Simulation summary

According to HSE06 on r2SCAN geometries, an O atom (bonded to 2 In and 1 Zn; 2.48 Å from the defect) at an O vacancy holding two H (charge +2; as one H on metal and a hydroxyl; the missing O was bonded to 2 In and 1 Ga; nearest metals Ga at 1.8 Å, In at 2.1 Å, In at 3.0 Å, Ga at 3.7 Å and Ga at 3.7 Å) in amorphous InGaZnO₄ (remark: such values missed their lab check; a learned potential made the glass) has an oxygen-17 quadrupolar coupling C_Q of 4.14 MHz.